DFT results

We ran r2SCAN meta-GGA on a freestanding sheet of litharge (lead monoxide) (3 layers thick) and found that its calculated band gap E_g is 2.04 eV. Experiment gives bulk PbO (litharge (α, tetragonal), P4/nmm) a band gap of 1.9 eV.
When the Cl_{Se} defect in pyrite-type palladium diselenide (doped with 6.25% chlorine) is calculated with DFT (PBE), the a is 6.260 Å, the average bond length at the dopant site (4 nearest neighbors) is 2.749 Å and the change in average atomic volume is -0.424 %.